Simulation summary

According to transition-state theory on rev-vdW-DF2//r2SCAN+rVV10, the reaction C-H* + RuO4 → C-(RuO4·H)* at a full inhibitor layer of methanesulfonic acid (bound by MeSO3H + OH* → CH3SO3* + H2O; 0.7 per nm²) on methyl-terminated amorphous SiO₂ with residual OH (2.8 Si-CH₃ and 1.4 OH per nm²), a model of SiOCH (at a gas pressure of 10 Pa, in a 1.45 nm² simulation cell) (remark: not checked against measurements; one patch of a glass that a learned potential made; the slab may have a lower form; with estimated vibrations) has an Arrhenius activation energy for reaction from the adsorbed state (250 °C) of 1.19 eV, a common logarithm of the forward reaction rate coefficient (per second, from the adsorbed state) at 250 °C of 0.2, a base-10 logarithm of the reverse rate coefficient in s⁻¹ at 250 °C of 1.9 and a log10 of the forward turnover frequency in s⁻¹ at 250 °C, neglecting the reverse reaction of -8.2.